With HISS, we obtain for a (110) slab of RuZn4 [I4/m, No. 87] (8.8-Å-thick slab) a density of states within about 0.2 eV of the Fermi level of 0.161 states/eV per atom. With SOGGA, we obtain for the (101) surface of Y3RuNi2 [P4/mmm] (12.7 Å film) a density of states within about 0.2 eV of the Fermi level of 0.720 states/eV per atom. Calculations on Sc4HfPd5 [P4/mmm] with DFT-PBEsol yield a density of states within about 0.2 eV of the Fermi level of 0.749 states/eV per atom. With DFT-PBEsol, we obtain for Pd3Au3Ga2 [P-62m, No. 189] a density of states within about 0.2 eV of the Fermi level of 0.417 states/eV per atom.